First-principles data

At the DFT (PBEsol) level, the monoclinic UCo3Si2(20-1) surface [C2/m] shows a surface energy σ of 2.5 J/m².

According to r²SCAN+rVV10, orthorhombic Mg3CdSe4 [Pmn21] has a hydrogenic donor binding energy of 58.3 meV, a donor Bohr radius of 17.0 Å and a static permittivity εs in the screened Coulomb potential of a point charge of 7.3.

At the r2SCAN meta-GGA level, hexagonal Zr6CoGa2 [P-62m] shows a D_calc of 6.94 g/cm³, an E_hull (compound itself excluded from the hull) of 11 meV/atom, a cohesive energy (E_coh) of 5.36 eV/atom and a N(EF) of 0.95 per eV per atom.

At the r2SCAN meta-GGA level, SrSn2O3 [Pcca] shows a D_calc of 4.36 g/cm³, an E_hull (compound itself excluded from the hull) of 99 meV/atom and a cohesive energy (E_coh) of 4.78 eV/atom.